Task: estimate the HSE06 result for an O vacancy filled by one H in amorphous In-Hf-Zn oxide, In:Hf:Zn atomic ratio 3:1:2 (mean over sites) (remark: a learned potential made the glass; not checked against measurements).
Answer: reaction energy per H of filling the vacancy from H2 gas (negative if favourable) (charge 0 when empty and +1 when filled, Fermi level at the conduction band minimum) -0.33 eV and reaction energy per H of filling the vacancy from H2 gas (negative if favourable) (charge +2 when empty and +1 when filled, Fermi level at the conduction band minimum) -0.45 eV